Calculated properties

β-Si3N4(0001) functionalized with NH2 at 6.0/nm² and NH at 6.0/nm², band of the antisymmetric N-H stretch of weakly hydrogen-bonded NH2 bonded to Si (one mode per cell) at the reacting site after the step N-H* + SiH3(NiPr2) → N-SiH3* + HNiPr2, cell area 1.5 nm² | GGA-PBEsol (remark: the product may have lower forms) | avg. bond length (stretching bonds) 1.023 Å
aqueous conversion of [Ta(NO3)(OH)4(H2O)] (distorted octahedral, singlet, ligand bound by 1 O) to [Ta(NO3)(OH)4] (octahedral, singlet, ligand bound by 2 O), balanced by liquid water; ligand, in any protonation state: nitrate | ωB97M-V/SMD//B3LYP-D4 with no outer waters (remark: not checked against measurements) | ΔG° at 25 °C 9.3 kJ mol⁻¹
reaction BF2I⁺(g) → BFI(g) + F⁺(g) | ωB97M-V//ωB97X-D3(BJ) (remark: not checked against measurements) | reaction energy for dissociation at 0 K 14.48 eV
amorphous In-Ga-Zn oxide (In:Ga:Zn = 2:2:1), O atom (neighbours Ga at 1.84 Å (which has 4 O), In at 2.17 Å (6 O), In at 2.22 Å (6 O)), defect-free, quenched sample 3, 1 eV broadening, energy scale calibrated to ZnO's measured peak | r²SCAN with half a core hole (remark: such values missed their lab check; a learned potential made the glass) | O K-edge onset energy (σ = 0.25 Mb) 531.87 eV | center of mass of the O K-edge XAS spectrum between 528 and 548 eV 538.31 eV | O K-edge XAS peak position (1st of 3 peaks) 534.1 eV | O K-edge XAS peak position (peak 2 of 3) 536.5 eV | position of the 3rd of 3 oxygen K-edge X-ray absorption peaks 538.1 eV
rutile SnO2 in P42/mnm, H dopant on an O site (H_O), q = +1 | r²SCAN | d(H–Sn) for the 2 closest Sn atoms 2.14 Å | H–Sn distance (3rd nearest Sn atom) 2.16 Å | nearest-neighbor H–O distance 2.56 Å
bare tetragonal SrTiO3(001), TiO2-ended, etch step CH3Cl(g) → CH3 (on 1 O) + Cl (on 1 Ti) (CH3Cl breaking its C-Cl bond), 1.21 nm² cell | transition-state theory on rev-vdW-DF2//r²SCAN+rVV10 (remark: not checked against measurements) | log10 of the rate in s⁻¹ at which a free site reacts over the barrier with the gas at 1 Torr, 25 °C -11.6 | log10 of the rate in s⁻¹ at which a free site reacts over the barrier with the gas at 1 Torr, 250 °C -6.1 | log10 of the rate in s⁻¹ at which a free site reacts over the barrier with the gas at 1 Torr, 600 °C -3.0 | log10 of the first-order rate constant in s⁻¹ for reaction of the adsorbed reactant at 25 °C -9.4 | log10 of the first-order rate constant in s⁻¹ for reaction of the adsorbed reactant at 250 °C -0.4 | log10 of the first-order rate constant in s⁻¹ for reaction of the adsorbed reactant at 600 °C 4.5
gas-phase dissociative electron attachment e⁻ + SiI(NMe2) → Si(NMe2) + I⁻ | r²SCAN-D4//ωB97X-D3(BJ) (remark: not checked against measurements) | 0 K thermochemical limit for the reaction -0.01 eV
hydroxylated m-HfO2(-111) with terminal and bridging OH coverages of 2.3 and 2.3 nm⁻², surface O atom (bonded to H and Hf, and to Ru of the adsorbate; 0.1 Å above the adsorbate-free surface's top heavy atom) beside the adsorbed product of the step O-H* + Ru(EtCp)(dmpd) → O-Ru(EtCp)* + Hdmpd (dmpd = 2,4-dimethylpentadienyl), coverage = 0.76/nm2 | PBEsol ΔSCF on r²SCAN+rVV10 geometries (remark: its lab check passed, but had no case like this; the product may have lower forms) | O 1s binding energy (referenced to the vacuum level of the adsorbate-free surface, calibrated to one measured line) 536.61 eV | O 1s relative binding energy (substrate line set to zero) 1.26 eV
clean c-TaN(100) with a distorted structure, surface Ta atom (bonded to 5 N, and to F of the adsorbate; 0.5 Å below the adsorbate-free surface's top heavy atom) beside reacted HF (split into F (on Ta) and H (on Ta)), coverage = 0.65/nm2 | RPBE ΔSCF on r²SCAN+rVV10 geometries (remark: its lab check passed, but had no case like this; the thin slab distorts; the surface is metastable, as it has a lower form; the slab is probably too thin, so it may be 0.4 eV off; its calibration, in a metal, may not carry over; other products may be lower) | Ta 4f7/2 core-level binding energy (CLBE, Fermi-level reference, aligned to one measured peak) 24.16 eV
zinc-blende AlP, H dopant on a P site (H_P), q = +2, H relaxed off-site, no electron–phonon scattering, defect density 1e20 cm⁻³ | HSE06 (partly with r²SCAN force constants) + T-matrix and Boltzmann transport (remark: the same calculation in r2SCAN missed its lab check on dopants that give free carriers; the defect's scattering is probably a little low) | lattice thermal conductivity reduction at room temperature 62 % | defect contribution to the thermal resistivity at room temperature 16 m K/kW
the aqueous cleavage of the In-N bond of In(OH)F(H2O)-NHIn(OH)2(H2O) (a cluster model of InN) by HF with H3O⁺, 3 further explicit waters, etchant at 1 mol/L, its parts already together, a path on which the metal first binds the new group | LC-ωPBE-D3(BJ)/SMD//B3LYP-D4 (remark: this method missed its lab check; the change with temperature is unreliable; the metal has fewer neighbors than in many solids, so may react far more easily than its film; the metal may hold too few waters; ωB97M-V's barriers on metals are below measured ones; forms with a further bridge, which can be much lower, were left out) | log10 of the Eyring rate constant per bond (s⁻¹) at 80 °C and 1 M preassociated etchant 0.5
clean α-Al2O3(0001) surface, ordered monolayer of the phosphonic acid C12H24F3O3P (R-PO(OH)2 → RPO3H* + H*, R = 12,12,12-trifluorododecyl, H* on a surface anion) | rev-vdW-DF2 (remark: not checked against measurements; a small difference, which magnifies errors; at one density or more, protons moved, so the layer isn't quite the equation's product; at one density or more, includes a rearrangement of the surface) | ΔE_rxn per additional molecule for a coverage change from 2.56 to 3.41 nm⁻² (exothermic if negative) -2.8 eV